Computed values

With PBEsol on r²SCAN+rVV10 geometries, we obtain for a (111) slab in vacuum with 5 cation layers cut from bulk rhombohedral HfO2 (space group R3) (indexed on a 5.1 × 5.1 × 5.1 Å cell, at -1.5% biaxial strain, bare, faces named by its polarization as cut) (remark: not checked against measurements) a ΔE_bulk of the parent crystal at the same strain vs. the strain-free m-phase (P21/c) of 209.0 meV per cation.
Calculations on a vacuum-separated Hf0.5Zr0.5O2 (112) slab containing 8 cation planes and constructed from the tetragonal structure (space group P42/nmc) (indexed with a = 3.6 Å, b = 3.6 Å, c = 5.2 Å, alternating Hf/Zr planes, +1.5% in-plane biaxial strain, unpassivated) with r²SCAN+rVV10 (remark: not checked against measurements) yield a ΔE_bulk of the parent crystal at the same strain vs. the strain-free m-phase (P21/c) of 108.0 meV per cation.
With PBEsol on r²SCAN+rVV10 geometries, we obtain for a free-standing (101) film of 8 cation layers cut from polar orthorhombic (Pca21) ZrO2 (polar axis c, at +3% biaxial strain, bare) (remark: not checked against measurements) a ΔE_bulk of the parent crystal at the same strain vs. the strain-free m-phase (P21/c) of 120.7 meV per cation.